Calculated properties

Within PET-MAD, in a cluster expansion on structures that the potential relaxed and DFT didn't, Cu2BeSnS4 (I-4) (pair: Be Cu) is found to have an order–disorder temperature TOD from a cluster expansion (CE) of ML-potential energies of 870 K, a temperature at which the structure becomes fully disordered in a cluster expansion trained on machine-learning potential energies of 940 K, an antisite fraction at 1000 K from an MLIP-based cluster expansion of 66.7 % and an energy of ordering from the cluster expansion of a machine-learned force field of 26 meV atom⁻¹.
HfMnIr2 (Fm-3m) (pair: Hf Mn) was studied in PET-OMATPES, in a cluster expansion on structures that the potential relaxed and DFT didn't, where its order–disorder temperature TOD from a cluster expansion (CE) of ML-potential energies equals 1250 K, its temperature at which the structure becomes fully disordered in a cluster expansion trained on machine-learning potential energies equals 1320 K, its antisite fraction at 1000 K from an MLIP-based cluster expansion equals 3.4 % and its energy of ordering from the cluster expansion of a machine-learned force field equals 47 meV atom⁻¹.
Within PET-MAD, in a cluster expansion on structures that the potential relaxed and DFT didn't, calcium beryllium arsenide (CaBe2As2) (P-3m1) (pair: As Be) (remark: or higher) is found to have an order–disorder temperature TOD from a cluster expansion (CE) of ML-potential energies of 4000 K and a temperature at which the structure becomes fully disordered in a cluster expansion trained on machine-learning potential energies of 4000 K.